α-cristobalite SiO2(101) with 4.9 F per nm², ligand transfer F* + Al(CH3)2(OCH3) → OCH3* + AlF(CH3)2, which hands OCH3 to a top Si atom (originally bonded to 3 O and 1 F), 1.63 nm² cell by r²SCAN+rVV10 (remark: not checked against measurements) → reactant adsorption energy before reaction (negative means binding) -1.28 eV, reaction energy ΔE = E(separated products) − E(separated reactants) -0.32 eV